DFT results

SiH$_{3}$OC(CH$_{3}$)(CHC(CH$_{3}$)(O))* → SiH$_{3}$* + acac* on Rh(111), acac: acetylacetonate / harmonic transition-state theory on r2SCAN+rVV10//rev-vdW-DF2 (remark: the same calculation in rev-vdW-DF2 missed its lab check on barriers; the barrier may be far too high, as the path may not begin at the reactant's lowest pose; it probably has a faster way to split; no saddle was found on the path; the slab's lower magnetic state isn't used; a reactant or product has no intact minimum; further bonds break past the saddle) / log10 of the reaction probability per collision from the gas (300 °C): 0.0
reaction AlH3(N(CH3)3)* → AlH3* + N(CH3)3* on Al-terminated RuAl(100) precovered with 14.9 Al per nm², lateral cell area: 1.07 nm² / harmonic transition-state theory on rev-vdW-DF2 (remark: this method missed its lab check on clean surfaces' barriers; the barrier may be far too high, as the path may not begin at the reactant's lowest pose; the layer is metastable; only an estimate, as no saddle converged; may be too fast, as any rise to the separated fragments isn't counted) / log10 of the reaction probability per collision from the gas (300 °C): 0.0
reaction Ru(acac)3* → Ru(acac)2* + acac* on Ru(0001) precovered with 0.6 acac per nm², 1.59 nm² cell, acac: acetylacetonate / harmonic transition-state theory on optB88-vdW//rev-vdW-DF2 (remark: the same calculation in rev-vdW-DF2 missed its lab check on clean surfaces' barriers; the barrier may be too high, as the path starts above the reactants' lowest state; any barrier to entering the layer is left out; DFT didn't follow the whole path; may be too fast, as any rise to the separated fragments isn't counted) / log10 of the reaction probability per collision from the gas (300 °C, if the layer doesn't block it): 0.0
loss of one H atom from adsorbed N$_{2}$H$_{4}$ to the Mo(110) surface, leaving NH$_{2}$NH* and H*, at a chlorine precoverage of 8.9 atoms per nm², lateral cell area: 1.12 nm² / harmonic transition-state theory on rev-vdW-DF2 (remark: this method missed its lab check on clean surfaces' barriers; the barrier may be too high, as the path starts above the reactants' lowest state; the layer rearranges into a higher form than its reference, and a lower one may exist) / log10 of the reaction probability per collision from the gas (300 °C, if the layer doesn't block it): -9.0
the reaction Cu(acac)2* → Cu(acac)* + acac* on Al-terminated θ-CuAl2(001), acac: acetylacetonate / harmonic transition-state theory on r2SCAN+rVV10//rev-vdW-DF2 (remark: the same calculation in rev-vdW-DF2 missed its lab check on barriers; the saddle has no imaginary mode on a rigid slab; the surface itself rearranges; it probably has a faster way to split) / log10 of the reaction probability per collision from the gas (300 °C): 0.0
decomposition of H$_{2}$O* to OH* + H* over Al/Ni-terminated NiAl(110) in the presence of preadsorbed atomic oxygen (10.7 atoms/nm²), lateral cell area: 0.94 nm² / harmonic transition-state theory on optB88-vdW//rev-vdW-DF2 (remark: the same calculation in rev-vdW-DF2 missed its lab check on clean surfaces' barriers; the barrier may be too high, as the path starts above the reactants' lowest state; the surface itself rearranges; any barrier to entering the layer is left out) / log10 of the reaction probability per collision from the gas (300 °C, if the layer doesn't block it): -1.3
reaction SiH3N(CH3)2* → SiH2N(CH3)2* + H* on Ni-terminated δ-Ni2Si(100) (axes b < a < c) precovered with 1.3 iPr-amd per nm², 1.57 nm² cell, iPr-amd: N,N'-diisopropylacetamidinate / harmonic transition-state theory on RPBE//rev-vdW-DF2 (remark: the layer rearranges into a higher form than its reference, and a lower one may exist; may be too fast, as any rise to the separated fragments isn't counted) / log10 of the reaction probability per collision from the gas (300 °C, if the layer doesn't block it): -5.2
reaction Ir(EtCp)(cod)* → Ir(cyclo[C(CHCH3)CHCHCHCH])(cod)* + H* on Ir(111) precovered with 1.2 (EtCp) per nm², 1.61 nm² cell, cod: 1,5-cyclooctadiene / harmonic transition-state theory on r2SCAN+rVV10//rev-vdW-DF2 (remark: the same calculation in rev-vdW-DF2 missed its lab check on clean surfaces' barriers; the barrier may be too high, as the path starts above the reactants' lowest state; any barrier to entering the layer is left out; may be too fast, as any rise to the separated fragments isn't counted) / log10 of the reaction probability per collision from the gas (300 °C, if the layer doesn't block it): 0.0
reaction HCl* → Cl* + H* on Si-terminated CoSi2(111) precovered with 2.0 Co(Cp) per nm², lateral cell area: 1.49 nm² / harmonic transition-state theory on r2SCAN+rVV10//rev-vdW-DF2 (remark: the same calculation in rev-vdW-DF2 missed its lab check on clean surfaces' barriers; the barrier may be too low, as DFT didn't follow the whole path; any barrier to entering the layer is left out) / log10 of the reaction probability per collision from the gas (300 °C, if the layer doesn't block it): 0.0
N,N'-dimethylacetamidinate (Me-amd) dissociation Al(Me-amd)I2* → AlI$_{2}$* + Me-amd* on Al/Co-terminated CoAl(110), Me-amd: N,N'-dimethylacetamidinate / harmonic transition-state theory on optB88-vdW//rev-vdW-DF2 (remark: the same calculation in rev-vdW-DF2 missed its lab check on barriers; close to its periodic image, so may depend on the cell's size; only an estimate, as no saddle converged; further bonds break past the saddle) / log10 of the reaction probability per collision from the gas (300 °C): -1.6
MoF$_{6}$* → MoF$_{5}$* + F* on Si-terminated tetragonal MoSi$_{2}$(112) with 9.7 F/nm² preadsorbed, lateral cell area: 1.24 nm² / harmonic transition-state theory on optB88-vdW//rev-vdW-DF2 (remark: the same calculation in rev-vdW-DF2 missed its lab check on clean surfaces' barriers; the barrier may be too high, as the path starts above the reactants' lowest state; the surface itself rearranges; the layer rearranges into a higher form than its reference, and a lower one may exist; may include a further rebuilding of the surface; any barrier to entering the layer is left out) / log10 of the reaction probability per collision from the gas (300 °C, if the layer doesn't block it): 0.0
elementary step CH$_{3}$CH$_{2}$I* + * → CH$_{2}$CH$_{2}$I* + H* on Cu(111) / harmonic transition-state theory on RPBE//rev-vdW-DF2 (remark: a reactant or product has no intact minimum) / log10 of the reaction probability per collision from the gas (300 °C): -18.6